Computed values

GaAu2Sr2Si [P-6m2, no. 187] by r2SCAN meta-GGA → average volume per atom 25.3 Å³ per atom
CsBiSb [C2/m] by r2SCAN+rVV10 → average volume per atom 45.0 Å³ per atom
HgAgCs2Br6 [I4/mmm, no. 139] by r2SCAN+rVV10 → average volume per atom 33.0 Å³ per atom
VHfH3 [P4/nmm, no. 129] by r2SCAN meta-GGA → average volume per atom 8.3 Å³ per atom